Calculated properties

Within r²SCAN+rVV10, the reaction Si4H10(g) → Si2H5* + Si2H5* (dissociative adsorption) at neighbouring atoms of two dimers in one row (bare Si and bare Si) on otherwise H-covered Si(001)-2×1 (2.36 nm² cell) is found to have a length of the new Si-Si bond in the product (shorter of two) of 2.34 Å and a length of the new Si-Si bond in the product (longer of two) of 2.36 Å.